First-principles data

asymmetric Σ17 GB (1 -5 5)∥(-7 -1 1) in bcc Mo, θ = 61.9°, with C on an interstitial site, MLIP stability rank 41/64 (rank 1 most stable), solute coverage 0.71 atoms/nm²; DFT-r2SCAN (remark: not checked against measurements; may depend on the cell's size); segregation energy from its most stable site in bulk Mo (negative if bound): -0.67 eV